Crystal  Theory  Remark  Segregation energy relative to the most stable site in bulk Ru (negative = favourable) [eV]
W diffusion along the Σ7 (0001) twist grain boundary in hcp Ru  RPBE  the same calculation in r2SCAN missed its lab check  -0.11